LDA run on CaO:Ba (rock salt, 8 Ba_Ca in 16 f.u.), 1 SQS cell, stress = 0 (remark: not checked against measurements) finished: energy referenced to 0.5 CaO and 0.5 BaO in the rock-salt structure = 219.6 meV per formula unit